Computed values

| compound | space group | system | functional | remark | result |
|---|---|---|---|---|---|
| tetragonal Cu2 Se2 Tl1 | #139 | (100)-oriented surface, 7.6 Å thick | GGA-PBE | - | DOS near EF (about ±0.2 eV) 0.534 states/eV per atom |
| pyrite IrSe2 | - | - | SCAN | doubtful: it includes the strain energy of another functional's geometry | formation energy -0.24 eV atom⁻¹ |
| hexagonal Ga3 Hf3 Ti2 | #193 | - | AM05 | doubtful: the average over energy may be far from the value at the Fermi level itself, and can even change the other way | DOS near EF (about ±0.4 eV) 0.880 states/eV per atom |
| monoclinic Cu2 Ni2 Ru1 | #12 | (001)-oriented surface, 4.1 Å thick | GGA-PBEsol | - | net magnetization 0.29 μ_B/atom |
| MgZnO2 | P3m1 | (11-20) surface, 9.8 Å film | GGA-PBE | - | VBM depth below vacuum 5.47 eV |
| orthorhombic Ge1 O8 Sn3 | #71 | - | LDA | - | calculated largest spacing between adjacent energy levels near the Fermi level 0.606 eV; calculated E_LUMO − E_HOMO 0.606 eV |
| tetragonal C1 Ge3 | #115 | - | r²SCAN | - | DOS near EF (about ±0.4 eV) 0.080 states/eV per atom; G_VRH 77.55 GPa; Hill-averaged Young's modulus 186.7 GPa; alloy formation energy referenced to the Fd-3m phases of germanium and carbon 526.4 meV per atom; Hill-averaged Poisson ratio 0.204; speed of sound (longitudinal, polycrystalline) 6.078 km s⁻¹ |
| trigonal Al1 Ga2 In9 N12 | #157 | - | PET-OMat-S (machine-learned potential) | - | average volume per atom 14.9 Å³/atom |
| CoRu | Cmcm | (001) surface, 11.7 Å film | optB86b-vdW | - | DOS near EF (about ±0.2 eV) 1.482 states/eV per atom; spin polarization near the Fermi level -1.86 %; largest local magnetic moment (spin contribution) 1.198 Bohr magnetons |
| B1 P1 Ta2 | - | (11-20) surface slab, film thickness ~8 Å, plane indexed on the ordered lattice, Al replacing the outermost B atoms | GGA-PBEsol | - | average nearest-neighbor distance ⟨dNN⟩ 2.316 angstrom; separation of the outermost nuclei along the surface normal 8.117 angstrom; nearest-neighbor distance between a substituted site and the rest of the film 2.702 angstrom |
| rhombohedral As1 Br3 Mg6 P2 | #155 | - | GGA-PBEsol | - | average volume per atom 24.7 Å³/atom |
| orthorhombic Hf1 O3 Sr1 | #62 | (100)-oriented surface, 5.8 Å thick | GGA-PBEsol | - | γ_surf 1.20 J m⁻² |